Calculated properties

| formula | space group | system | functional | remark | result |
|---|---|---|---|---|---|
| H3PO4-mediated Al–As bond scission in the AlAs model cluster AlCl2(H2O)-AsH2 in water | - | pathway other than the lowest located, new ligand first coordinates at the metal center, 3 additional waters treated explicitly, 1 molar etchant | ωB97M-V/SMD//B3LYP-D4 | this method missed its lab check; the metal has fewer neighbors than in many solids, so may react far more easily than its film; the metal may hold too few waters; ωB97M-V's barriers on metals are below measured ones | Gibbs free energy of activation ΔG‡ at 25 °C for the greatest climb from the reactants or any previously reached minimum 55.0 kJ/mol |
| Rh_4/h-La2O3(0001) (bare) | - | most stable 3D or vertical isomer | r²SCAN+rVV10 | - | shortest intracluster Rh–Rh distance 2.43 angstrom; distance to the nearest surface O atom 2.05 angstrom; total Bader charge of the cluster -0.05 e; net spin magnetization of the cluster by Hirshfeld partitioning 0.1 μB; E_adh (vs. isolated cluster at its as-adsorbed geometry, positive if bound) 4.86 eV |
| Ge | - | carbon–carbon complex (CGe–CGe), overall spin moment 0 μB when the defect charge is 0, 1 μB when it is -1 | HISS | a lower electronic state was found; the pair isn't bound at some charges; from an extrapolated curve; such values missed their lab check | E(q = -1, Req of q = 0) − E(q = -1, Req of q = -1) 1.52 eV |
| NiSi | Pnma | Mo randomly substituted for Ni, 24% of Ni sites, equivalent to 12.0 per 100 total lattice sites, no thermal vibrations, isotropic average | PBEsol + Kubo-Greenwood | a cell changed shape, which a film might not allow | ρ0 208 μΩ-cm; concentration-normalised residual resistivity of the defects 17 μΩ cm per % of sites |
| ferroelectric orthorhombic HfO2 | - | tungsten atom occupying a hafnium lattice site (WHf), overall spin moment 1 μB when the defect charge is +1, 2 μB when it is 0 | DD-r²SCAN | such values missed their lab check | E(q = +1, Req of q = 0) − E(q = +1, Req of q = +1) 0.98 eV; Huang–Rhys factor in charge state +1, starting from the geometry of charge state 0 18; effective harmonic phonon energy of the q = +1 potential energy curve in the +1/0 configuration coordinate diagram 46 meV; E(q = 0, Req of q = +1) − E(q = 0, Req of q = 0) 1.00 eV; Huang–Rhys factor in charge state 0, starting from the geometry of charge state +1 19; effective harmonic phonon energy of the q = 0 potential energy curve in the +1/0 configuration coordinate diagram 45 meV |
| amorphous indium gallium zinc oxide with an atomic ratio of In:Ga:Zn = 1:4:1 | - | In atom (bonded to 6 O at 2.11 to 2.26 Å), melt-quench model no. 5, without defects | r²SCAN with semicore states | such values missed their lab check, which had only other elements; a learned potential made the glass | C_Q(¹¹⁵In) -146 MHz |
| In/Al(111) (single adatom, B step, triangular microfacet) | - | - | GGA-PBEsol | - | adatom energy at the step bottom relative to the terrace -0.505 eV |
| zinc-blende ZnS(110) with as many H2S as top-layer Zn, one in three dissociated to SH and H | - | surface S atom (bonded to Zn, and to Si of the adsorbate; accepting 2 H bonds from S; 0.1 Å below the adsorbate-free surface's top heavy atom) beside the adsorbed product of the step S-H* + SiH3(NiPr2) → S-SiH3* + HNiPr2, 0.82 nm⁻² coverage | HSE06 ΔSCF on r²SCAN+rVV10 geometries | its lab check passed, but had no case like this; the surface is metastable, as it has a lower form; the product may have lower forms | binding energy Eb of the sulfur 2p3/2 level with respect to the vacuum level of the surface without adsorbates (calibrated to one measured line) 166.25 eV; S 2p3/2 binding energy shift relative to the substrate peak -0.11 eV |
| θ-Al2O3 | C2/m | hafnium–fluorine complex (HfAl–FO), charge -1, spin 1/2, on the O site with 3 Al at a mean 1.83 Å and the Al site with 6 O at a mean 1.93 Å, about C1 symmetry, nucleus: Al with 5 O at 1.85 to 2.03 Å, 2.86 Å from the atom with the most spin | HSE | - | ²⁷Al CQ -4.35 MHz; EFG asymmetry parameter η 0.31; atomic spin population (Voronoi partitioning) 0.150 electrons; s-orbital spin population in the atom's PAW sphere 0.027 electrons; atomic p spin population ρp (PAW sphere) 0.032 electrons; atomic d spin population ρd (PAW sphere) 0.009 electrons |
| reaction Rh(acac)3* → Rh(CH3C(O)CHC(CH2)O)(acac)2* + H* on Rh(211) precovered with 11.2 B per nm² | - | 1.78 nm² cell, acac: acetylacetonate | harmonic transition-state theory on r²SCAN+rVV10//rev-vdW-DF2 | the same calculation in rev-vdW-DF2 missed its lab check on clean surfaces' barriers; the slab's lower magnetic state isn't used; may be too fast, as any rise to the separated fragments isn't counted | log10 γ at 300 °C, γ = reaction probability per gas-surface collision 0.0 |
| β-Si3N4(0001) slab with 6.0 F and 6.0 NH per nm² on its surface | - | Zr atom (bonded to 4 Cl, and to F of the surface) of intact adsorbed ZrCl4, 0.67 nm⁻² coverage | r²SCAN+rVV10 | - | shortest Zr–Cl bond 2.32 angstrom; largest bond length d(Zr–Cl) 2.37 angstrom; Zr–F bond length to the surface 2.42 angstrom; height above the topmost non-hydrogen atom of the adsorbate-free surface 2.4 angstrom |
| aqueous-phase Si–H bond scission in SiF3-H by water (aided by H3PO4) | - | explicit solvation by 3 further H2O, 1 mol dm⁻³ etchant, by an associative mechanism | ωB97M-V/SMD//B3LYP-D4 | this method missed its lab check | gas-phase electronic term ΔE‡_gas of the Gibbs energy of activation at 25 °C 33.7 kJ/mol; continuum solvation correction ΔΔG_solv to the free-energy barrier at 25 °C -3.4 kJ/mol; zero-point energy contribution to the Gibbs free energy of activation at 25 °C -6.6 kJ/mol; thermal enthalpy contribution to the Gibbs free energy of activation at 25 °C 1.0 kJ/mol; entropy correction (-TΔS) to the Gibbs activation energy at 25 °C 48.1 kJ/mol |